1. CH2C(C)C adsorbed on Ru(10-15): rev-vdW-DF2 (remark: this method missed its lab check) formation energy with CH4(g) and H2(g) as reference states 3.85 eV
2. O-precovered Mo(110) (10.7 O per nm²) with adsorbed (CH3)3CN, 1.12 nm² cell: rev-vdW-DF2 (remark: this method missed its lab check on clean surfaces; the layer has a lower arrangement that the search missed) E_form (ref. CH4(g), NH3(g), H2(g)) 0.78 eV, change in E_ads with respect to the pristine surface (positive = less strongly bound) 0.10 eV